First-principles data

compound, symmetry, functional, result
lithium strontium copper arsenide LiSr₂CuAs₂, P6̄m2, PET-MAD-S 1.6 (machine-learned potential), K0 50 GPa
Zr₅Pt₃ intermetallic, P4̄m2, r2SCAN meta-GGA, formation energy from the elements -0.80 eV atom⁻¹